TiTaNbC$_{3}$ (P3m1) by SevenNet-0 (machine-learned potential) → relative energy vs. the P$\bar{3}$m1 ordering with 33% heteroatomic pairs 3.172 meV per atom
aluminum orthoniobate (Pnc2), (100)-plane biaxial strain: -1.5% by PBEsol → minimum optical phonon frequency ω$_{min}$ at the Γ point (imaginary modes negative) 144.9 1/cm
ScNaF$_{4}$ (R$\bar{3}$m), +0.8% strain applied along the [0001] axis by GLLB-SC (remark: doubtful) → m$_{e}$* 7.50 m0
Ti2AlS4 (Fd-3m), at 9 GPa by PBEsol → cell length a 9.757 Å, ρ$_{calc}$ 3.589 g/cm^3, average nearest-neighbor distance 2.244 Å, average S-site bond length (first coordination sphere) 2.182 Å
anhydrous lithium hydroxide (P4/nmm), -1.6% strain applied along the [110] axis by r²SCAN+D3(BJ) → static k value 7
CuInSSe (Pmm2) by r2SCAN → formation energy per atom -0.6 eV atom⁻¹
NaLiC2 (Imm2) by PBEsol → calculated direct band gap 3.396 eV
Cd2ZnS2Se (P3m1), +6.75% shear strain between [0001] and [1-100] by Stillinger-Weber (force field) → energy relative to the unstrained structure 11.80 meV per atom, shear stress τ 2.308 GPa
AlPt$_{2}$ (I4/mmm) by PBE → minimum optical phonon frequency ω$_{min}$ at the Γ point (imaginary modes negative) 66.23 1/cm
Zn$_{2}$NCl (P3m1) by PET-OMat-S (machine-learned potential) → elastic stiffness constant C$_{44}$ 3.81 GPa, ν$_{VRH}$ 0.332
In$_{2}$GaAlP$_{4}$ (Cm), (001)-plane biaxial strain: -3% by CHGNet 0.3.0 (machine-learned potential) → energy relative to the unstrained structure 5.394 meV per atom, mean in-plane stress (negative in compression) -1.230 GPa
Al$_{3}$AsSb$_{2}$ (P3m1), (10$\bar{1}$0)-plane biaxial strain: -3% by PBEsol (remark: without LO-TO splitting) → maximum zone-center phonon frequency (no LO-TO splitting) 371 1/cm